Calculated properties

[PET-MAD-S 1.6 (machine-learned potential)] InSc2Y3N6 in P4/mmm, no. 123: compression modulus = 162 GPa
[PBEsol] AuCa2O2I in R-3m, no. 166: compression modulus = 58 GPa